Simulation summary

When a neutral fluorine interstitial (F$_{i}$) in Cs$_2$KCrBr$_6$ in Fm$\bar{3}$m, #225 (cell size N$_{atoms}$ = 30) is calculated with DD-RSH-CAM (remark: doubtful), the calculated maximum bandgap in the neighbourhood of the Fermi energy is 2.921 eV. We ran GGA-PBEsol on Sr$_2$Ca$_2$FePtO$_8$ in Amm2, #38 and found that its density of states within about 0.4 eV of the Fermi energy is 0.258 states/eV per atom, its spin polarization near the Fermi level is -33.43 % and its highest spin moment of any atom is 2.914 μ_B.